1. TaNbAsN (Pmm2, orthorhombic): SCAN density of states within about 0.2 eV of the Fermi level 0.107 states/eV per atom
2. NbNi5 (F-43m), at 2 GPa: OFR2 density of states within about 0.2 eV of the Fermi level 0.741 states/eV per atom
3. Pt$_{6}$GaSb (Fm$\bar{3}$m, cubic): rev-vdW-DF2 density of states within about 0.2 eV of the Fermi level 0.435 states/eV per atom
4. Ta$_{3}$Mn$_{2}$Fe (P4/mmm, tetragonal): PBEsol density of states within about 0.2 eV of the Fermi level 0.558 states/eV per atom, spin polarisation near the Fermi level 51.89 %, shear modulus (Hill average) 101.7 GPa, Young's modulus (Hill average) 269.3 GPa, elastic constant C11 449.1 GPa, elastic constant C12 149.8 GPa
5. La2RuC (Immm): mBEEF density of states within about 0.2 eV of the Fermi level 0.767 states/eV per atom, mean Fermi velocity 3.969 10⁵ m/s
6. Ba$_{2}$Ge$_{3}$Si (P$\bar{6}$m2, hexagonal): HISS+SOC density of states within about 0.2 eV of the Fermi level 0.472 states/eV per atom
7. LaOsSi$_{3}$ (I4mm, tetragonal), -3% biaxial strain in the (001) plane, other dimensions held: SCAN density of states within about 0.2 eV of the Fermi level 0.342 states/eV per atom, energy relative to the unstrained cell 32.10 meV/atom, mean in-plane stress, positive in tension -10.09 GPa
8. Zn$_{3}$Sn$_{2}$Te$_{5}$ (C2/m, monoclinic): PBEsol density of states within about 0.2 eV of the Fermi level 0.250 states/eV per atom
9. Ni$_{2}$Cu$_{3}$ (C2/m, monoclinic): SG4 density of states within about 0.2 eV of the Fermi level 0.775 states/eV per atom
10. PdNb$_{2}$S$_{4}$Se$_{2}$ (C2/m, monoclinic), +1% uniaxial strain along [010], other dimensions held: rVV10 density of states within about 0.2 eV of the Fermi level 0.180 states/eV per atom, energy relative to the unstrained cell 1.026 meV/atom, uniaxial stress, positive in tension 1.486 GPa
11. Nb$_{2}$V$_{2}$CN$_{3}$ (Pm, monoclinic): MS-B86bl density of states within about 0.2 eV of the Fermi level 0.500 states/eV per atom
12. V$_{3}$B$_{4}$ (Immm, orthorhombic), on the lattice of Ti3B4: HSE03 density of states within about 0.2 eV of the Fermi level 0.401 states/eV per atom
13. TiGeSi (C2/m): r2SCAN density of states within about 0.2 eV of the Fermi level 0.476 states/eV per atom, resistivity times mean free path, ρλ (mean over directions) 9.820 10⁻¹⁶ Ω m²
14. TiNb$_{2}$ (Fd$\bar{3}$m, cubic), on the lattice of TiW2: PBEsol density of states within about 0.2 eV of the Fermi level 1.851 states/eV per atom, Drude plasma energy (mean over directions) 4.597 eV, resistivity times mean free path, ρλ (mean over directions) 6.695 10⁻¹⁶ Ω m²
15. SrCdSn (P63mc): vdW-DF-cx density of states within about 0.2 eV of the Fermi level 0.108 states/eV per atom
16. MgRh$_{2}$O$_{6}$ (P$\bar{3}$1m, trigonal): WC density of states within about 0.2 eV of the Fermi level 0.881 states/eV per atom
17. Ca$_{2}$MgZn$_{3}$ (R$\bar{3}$m, rhombohedral): BLYP density of states within about 0.2 eV of the Fermi level 0.686 states/eV per atom
18. Nb$_{2}$Ru$_{2}$CN (Imm2, orthorhombic): r2SCAN density of states within about 0.2 eV of the Fermi level 0.744 states/eV per atom, Drude plasma energy (mean over directions) 3.081 eV, resistivity times mean free path, ρλ (mean over directions) 13.00 10⁻¹⁶ Ω m²
19. SnCSi (Imm2, orthorhombic), +1.2% biaxial strain in the (001) plane: LDA density of states within about 0.2 eV of the Fermi level 0.175 states/eV per atom, energy relative to the unstrained cell 2.797 meV/atom, mean in-plane stress, positive in tension 2.173 GPa
20. Pd7In (I4/mmm), +1% uniaxial strain along [100]: HSE06 density of states within about 0.2 eV of the Fermi level 0.776 states/eV per atom, energy relative to the unstrained cell 0.145 meV/atom, uniaxial stress, positive in tension 0.071 GPa
21. Y$_{2}$Hf$_{2}$GeSi (P4mm, tetragonal), on the lattice of Y2Ti2GeSi: LDA density of states within about 0.2 eV of the Fermi level 0.868 states/eV per atom
22. BaSrIr2Ge6 (Amm2): PBEsol density of states within about 0.2 eV of the Fermi level 0.374 states/eV per atom
23. orthorhombic Ti3MoCN3 (Pmm2): r2SCAN density of states within about 0.2 eV of the Fermi level 0.419 states/eV per atom
24. Ti$_{2}$CuAl (Amm2, orthorhombic), on the lattice of Sc2CuAl: BLYP density of states within about 0.2 eV of the Fermi level 1.504 states/eV per atom, mean Fermi velocity 1.790 10⁵ m/s
25. Zr$_{3}$Ga (Pmmn, orthorhombic), on the lattice of Ti3Ga: r²SCAN+SOC density of states within about 0.2 eV of the Fermi level 0.911 states/eV per atom
26. Sr$_{2}$Al$_{3}$Ge (R$\bar{3}$m, rhombohedral), on the lattice of Sr2Al3Sn: rSCAN density of states within about 0.2 eV of the Fermi level 0.423 states/eV per atom
27. L12 TaCo$_{3}$ (Pm$\bar{3}$m, cubic), +1.5% biaxial strain in the (001) plane, other dimensions held: HSE06 density of states within about 0.2 eV of the Fermi level 0.351 states/eV per atom, mean Fermi velocity 4.313 10⁵ m/s, energy relative to the unstrained cell 9.954 meV/atom, mean in-plane stress, positive in tension 8.808 GPa
28. BaSr$_{4}$Ca (P4/mmm, tetragonal): HSE06 density of states within about 0.2 eV of the Fermi level 1.019 states/eV per atom, elastic constant C11 12.45 GPa, elastic constant C12 13.11 GPa, elastic constant C13 9.19 GPa, elastic constant C33 12.15 GPa, elastic constant C44 12.26 GPa
29. MgZrAg (P4/nmm, tetragonal): LDA density of states within about 0.2 eV of the Fermi level 0.406 states/eV per atom
30. WIr (P4/mmm, tetragonal): r2SCAN density of states within about 0.2 eV of the Fermi level 0.410 states/eV per atom, mean Fermi velocity 8.064 10⁵ m/s, shear modulus (Hill average) 206.8 GPa, Young's modulus (Hill average) 521.1 GPa, elastic constant C11 739.2 GPa, elastic constant C12 106.8 GPa
31. Mn$_{3}$Ga$_{2}$Al (Cmmm, orthorhombic), +3% shear strain between [010] and [001]: LDA density of states within about 0.2 eV of the Fermi level 0.551 states/eV per atom, spin polarisation near the Fermi level -29.67 %, largest spin moment on one atom 2.384 μB
32. AlB2-type YB2 (P6/mmm): r²SCAN-L density of states within about 0.2 eV of the Fermi level 0.303 states/eV per atom, mean Fermi velocity 6.166 10⁵ m/s